First-principles data

## Nb₂Cr₂CN (space group P4mm), Zr-for-Nb substitution (next to 4 C and 1 N), 1/8 substitution
PBEsol results
ΔE_sub: -0.19 eV

## WGeSi (space group I4mm), Ga-for-Ge substitution, 1/9 substitution
MACE-MPA-0 (machine-learned potential) results
ΔE_sub: 0.07 eV

## mercury selenide (HgSe) (space group P3₂21), P-for-Se substitution, 1/12 substitution
PET-OMAD-S (machine-learned potential) results
ΔE_sub: 1.08 eV

## Co₃RhAl₄ (space group Im3̄m), Fe-for-Al substitution, 1/16 substitution
PW91 results
remark: doubtful: it includes the strain energy of another functional's geometry
ΔE_sub: 1.40 eV

## hexagonal GST, Hf-for-Sb substitution, 1/8 substitution
optB88-vdW results
remark: doubtful: it includes the strain energy of another functional's geometry
ΔE_sub: -1.48 eV

## YSc₅In₂N₈ (space group R3m), Si-for-N substitution (site 7 of 8), 1/24 substitution
r²SCAN results
ΔE_sub: 5.77 eV

## Sc₂InAlN₄ (space group Pmm2), Sn-for-Al substitution, 1/4 substitution
r²SCAN results
ΔE_sub: 3.88 eV

## α-silicon nitride, Ge-for-Si substitution (site 2 of 2), 1/12 substitution
PBEsol+D3(BJ) results
remark: doubtful: it includes the strain energy of another functional's geometry
ΔE_sub: 2.55 eV

## MgZnSSe (space group P3m1), Cl-for-S substitution (next to 4 Zn), 1/12 substitution
r²SCAN results
remark: doubtful: it includes the strain energy of another functional's geometry
ΔE_sub: 1.58 eV

## Ge2Si3 (space group Imm2), Ga substituting for Ge (site 2 of 4), 1 in 12
LDA results
remark: doubtful: it includes the strain energy of another functional's geometry
ΔE_sub: 0.43 eV

## sinoite (disilicon dinitride oxide), Ga-for-Si substitution, 1/12 substitution
MACE-MPA-0 (machine-learned potential) results
ΔE_sub: 2.59 eV

## Cd2SSe (space group P3m1), In substituting for Cd (next to 3 S and 1 Se), 1 in 18
PET-OMat-S+D3(BJ) (machine-learned potential) results
ΔE_sub: 0.41 eV